First-principles data

At the PBE0-D3(BJ) level, the gas-phase reaction Se(SiH3)2 → Se(SiH3) + SiH3 shows a d_reactant(Se-Si), leaving ligand of 2.276 Å, a total Mayer-Wiberg bond order to the leaving ligand of 1.00, an inverse compliance constant of the breaking bond of 202 N/m, a q_Bader(leaving ligand) in the reactant of 0.62 e and a non-ZPE-corrected dissociation energy to fragments in their unrelaxed geometries of 335 kJ mol⁻¹.
At the PBE0-D3(BJ) level, the gas-phase reaction SeMe(SiMe3) → SeMe + SiMe3 shows a d_reactant(Se-Si), leaving ligand of 2.287 Å, a total Mayer-Wiberg bond order to the leaving ligand of 0.94, an inverse compliance constant of the breaking bond of 193 N/m, a q_Bader(leaving ligand) in the reactant of 0.65 e and a non-ZPE-corrected dissociation energy to fragments in their unrelaxed geometries of 343 kJ mol⁻¹.